1. B2 RuTi, +6.75% [001]/[110] shear strain: PBEsol+DMFT highest long-lived on-site d-electron moment in the paramagnetic (PM) phase 0.029 μB, largest equal-time local magnetic moment of any d shell 1.556 μB, quasiparticle mass enhancement 1.117
2. SnLi₂N₂ [No. 164]: PBEsol min. optical phonon freq. at Γ (imag. as negative) 254.0 cm^-1, average electronic part of the relative permittivity 6.352, n∞ (orientational average) 2.520, birefringence Δn (ne − no) -0.320
3. AlGa₃BSb₅ [No. 44]: r2SCAN atomic volume 26.7 Å³/atom
4. AuAgZn₈ [No. 10]: PBEsol+SOC DOS near EF (about ±0.2 eV) 0.302 states/eV per atom
5. MnSr₂O₂Cl₂ [No. 139], +1.6% [001] uniaxial strain, lateral dimensions fixed: PBEsol DOS near EF (about ±0.2 eV) 0.322 states/eV per atom, electron spin polarization in an energy window around EF -71.89 %, maximum atom-resolved spin moment 3.481 μB, ΔE vs. the undeformed cell 0.938 meV atom⁻¹, applied uniaxial stress (σ > 0 for tension) 1.020 GPa
6. Zn₂AcPN₄ [No. 121]: HISS+SOC calculated band gap 3.44 eV
7. Ga₅PtZr [No. 123]: PET-OMat-S (machine-learned potential) atomic volume 17.9 Å³/atom
8. GaIn₂NaI₄ [No. 10], uniaxial strain ε = +1.5% along [001]: TM (remark: doubtful: the differences between the cells may be largely numerical noise or rounding) ΔE vs. the undeformed cell 0.211 meV atom⁻¹, applied uniaxial stress (σ > 0 for tension) 0.154 GPa
9. Ca₂N₂F [No. 15]: PBEsol atomic volume 14.5 Å³/atom
10. InIr₃ [No. 221], in the Pt₃In lattice: SG4 (remark: doubtful) mean carrier speed at the Fermi energy 3.115 10⁵ m/s
11. TlIn₂RbSe₄ [No. 187]: PBEsol atomic volume 27.1 Å³/atom
12. ScCuSe2 [P-3m1]: PBEsol G_VRH 35.48 GPa, Hill Young's modulus EH 93.79 GPa, C11 138.0 GPa, C12 57.55 GPa, C13 59.57 GPa, C33 163.0 GPa